Simulation summary

compound & symmetry & system & functional & remark & result \\
\hline
PtBr$_2$F$_2$ & P2$_1$/c, no. 14 & - & rev-vdW-DF2 & - & cell volume per atom 20.1 A^3/atom \\
NaGaSi$_2$O$_6$ & P4$_3$2$_1$2, no. 96 & - & DFT (r2SCAN) & - & magnetic moment 0.00 μ_B/atom \\
CoSbO$_4$ & P$\bar{4}$2$_1$m, no. 113 & - & r2SCAN+U & - & cell volume per atom 10.8 A^3/atom \\
ordered LiBaSr$_{0.5}$Ca$_{0.5}$SiN$_3$ & C2/c, no. 15 & - & DFT (r2SCAN) & - & high-frequency dielectric constant ε$_∞$ (r2SCAN) 5.18 \\
GaTiO3F & P42/m & - & DFT (r2SCAN) & - & cell volume per atom 10.4 A^3/atom \\
BaSrF4 & P4/mmm & - & DFT (r2SCAN) & - & E$_f$ -4.20 eV/atom \\
Ba$_3$AuI$_5$ & P$\bar{6}$m2, no. 187 & (10$\bar{1}$0)-oriented surface & r2SCAN+rVV10 & - & surface formation energy 0.29 J/m² \\
BaLa6Al2ThN6 & Amm2 & - & DFT (r2SCAN) & the magnetic order is undecided & maximum local moment m$_{max}$ 0.07 μ_B; spontaneous magnetization 0.03 T; magnitude of the spin polarization at the Fermi level 10 % \\
Hf$_6$In$_3$C$_4$ & P$\bar{6}$m2, no. 187 & (0001)-oriented surface & DFT (r2SCAN) & - & surface formation energy 0.77 J/m² \\
PbNi$_{37}$O$_{38}$ & R$\bar{3}$, no. 148 & - & r2SCAN+U & - & maximum local moment m$_{max}$ 1.66 μ_B; spontaneous magnetization 0.03 T; magnetic energy difference ΔE = E$_{other}$ − E$_{FM}$ (lowest-energy other order) -100 meV per magnetic atom \\
Ag15GaS16Se8Sn7Tc & P1 & - & r2SCAN+rVV10 & - & maximum local moment m$_{max}$ 3.04 μ_B; spontaneous magnetization 0.00 T; magnetic energy difference ΔE = E$_{other}$ − E$_{FM}$ (lowest-energy other order) -4 meV per magnetic atom \\
NH$_4$MgF$_3$ & I4/mcm, no. 140 & face: (0 0 1) & r2SCAN, with faces that a learned potential relaxed and DFT didn't & - & 5 nm particle formation energy from slabs optimized with a machine learning potential rather than DFT -1.870 eV/atom \\